Task: estimate the DD-RSH-CAM result for an oxygen monovacancy (V(O)) in LiNbO3-type ZnGeO3 (R3c) (remark: further charges may be stable).
Answer: (2+/0) thermodynamic transition level above the valence band edge 3.81 eV and (2+/0) thermodynamic transition level below the conduction band edge 1.15 eV

Q: What does r2SCAN with HSE06 band edges give for a strontium monovacancy (V(Sr)) in rock-salt SrO?
A: The number of singly occupied orbitals in the -1 charge state is 1 and the number of singly occupied orbitals in the -2 charge state is 0.00.